First-principles data

Calculations on a silver-for-palladium substitution (AgPd) in barium palladium rhodium germanide BaPdRhGe2 (I-4m2) (sublattice concentration 1/5) with HSE06 hybrid DFT yield a substitution energy of 1.77 eV. Calculations on the (001) surface of Au3InSbBi (P21/m) (8.8 Å film) with DFT-LDA yield a density of states within about 0.2 eV of the Fermi level of 0.398 states/eV per atom.